Computed values

DFT (PBEsol) gives diffusion of interstitial S in ordered Hf0.5Zr0.5O2 (Pc) (an ordered alloy, path: the lowest for long-range travel along one line, charge +2) (remark: not checked against measurements) an activation energy for migration of 1.39 eV.